Calculated properties

DFT-r2SCAN predicts that the Y-Ru-In compound YRuIn2 (space group Cmcm, no. 63) has a bulk modulus of 93 GPa.
DFT-r2SCAN predicts that molybdenum digermanide (MoGe2) (space group P6_222, no. 180) has a bulk modulus of 178 GPa.
DFT-r2SCAN gives the Sr-Pt-Zn compound Sr3PtZn2 (space group Pnma, no. 62) a bulk modulus of 32 GPa.
r²SCAN+rVV10 predicts that ordered In0.125Ga0.875Sb (space group F-43m, no. 216) has a bulk modulus of 54 GPa.
r²SCAN+rVV10 gives NaZr4Se8 (sodium zirconium selenide) (space group R-3m, no. 166) a bulk modulus of 30 GPa.
DFT-r2SCAN gives potassium orthomolybdate (K2MoO4) (space group C2/m, no. 12) a bulk modulus of 33 GPa.
r²SCAN+U gives CaCu3V4O12 (calcium copper vanadium oxide) (space group R-3, no. 148) a bulk modulus of 226 GPa.
r²SCAN+rVV10 gives zinc-blende cadmium(II) telluride (space group F-43m, no. 216) a bulk modulus of 42 GPa. In experiments on it, the bulk modulus is 42 GPa (cubic ZnS type, mean cation polyhedral modulus, equals crystal's by symmetry).
DFT-r2SCAN predicts that Pr2Mo3O12 (praseodymium molybdenum oxide) (space group C2/c, no. 15) has a bulk modulus of 64 GPa.
DFT-r2SCAN gives Mg4TeS3 (space group Pm-3m) a bulk modulus of 69 GPa.
DFT-r2SCAN predicts that Ca5Al9 (space group R-3m) has a bulk modulus of 53 GPa.
DFT-r2SCAN gives LiNdTi2O6 (space group Pmc21) a bulk modulus of 142 GPa.
DFT-r2SCAN gives Fe3Rh4Si (iron rhodium silicide) (space group I4/mmm, no. 139) a bulk modulus of 220 GPa.
DFT-r2SCAN gives cubic perovskite strontium titanium trioxide a bulk modulus of 190 GPa. Experimentally, it has a bulk modulus of 176 GPa (tausonite, powder, isothermal, static compression).
DFT-r2SCAN gives Ba2Ru3O8 (barium ruthenium oxide) (space group C2/m, no. 12) a bulk modulus of 118 GPa.
r²SCAN+rVV10 gives Nb2Cr2C3 (niobium chromium carbide) (space group C2/m, no. 12) a bulk modulus of 235 GPa.
DFT-r2SCAN predicts that La2Ni3Ge (space group P-6m2) has a bulk modulus of 92 GPa.
r²SCAN+rVV10 gives RbCuTe2 (space group P21/c) a bulk modulus of 26 GPa.
DFT-r2SCAN gives rock-salt calcium monoselenide (space group Fm-3m, no. 225) a bulk modulus of 52 GPa. In the lab, it shows a bulk modulus of 49 GPa (rock-salt).
DFT-r2SCAN gives V6IrAs (vanadium iridium arsenide) (space group Pm-3, no. 200) a bulk modulus of 225 GPa.
r²SCAN+rVV10 gives In4Sb2S9 (space group P2_1/m, no. 11) a bulk modulus of 33 GPa.
r²SCAN+rVV10 gives Hg4BiS2Cl5 (space group P2_1, no. 4) a bulk modulus of 24 GPa.
DFT-r2SCAN predicts that the Fe-Co-Sn compound Fe2CoSn3 (space group Cmmm, no. 65) has a bulk modulus of 94 GPa.
r²SCAN+rVV10 gives KAgBi2O4 (space group C2/m) a bulk modulus of 39 GPa.
DFT-r2SCAN predicts that ordered Sr2.5Ca0.5AlO4F (space group Fmm2, no. 42) has a bulk modulus of 103 GPa.
r²SCAN+D4 predicts that PrRhBr (praseodymium rhodium bromide) (space group P-3m1, no. 164) has a bulk modulus of 37 GPa.
r²SCAN+rVV10 predicts that La2Ir2Sn (space group C2/c) has a bulk modulus of 107 GPa.
r²SCAN+rVV10 gives palladium(II) selenite (PdSeO3) (space group P2_1/m, no. 11) a bulk modulus of 30 GPa.
DFT-r2SCAN gives Mn3ReO6 (manganese rhenium oxide) (space group Pc, no. 7) a bulk modulus of 134 GPa.
r²SCAN+rVV10 predicts that CdZn2Se3 (cadmium zinc selenide) (space group Cc, no. 9) has a bulk modulus of 63 GPa.
DFT-r2SCAN predicts that RhIr5 (space group Cmmm) has a bulk modulus of 363 GPa.
DFT-r2SCAN gives Rh5PbSb3 (rhodium lead antimonide) (space group Cmcm, no. 63) a bulk modulus of 113 GPa.